1. Sr2BiNbSe6 (P4/mmm): MACE-MPA-0 (machine-learned potential) E_f -0.81 eV atom⁻¹
2. Zn3S2Se (P3m1): BLYP (remark: doubtful: it includes the strain energy of another functional's geometry) E_f -0.91 eV atom⁻¹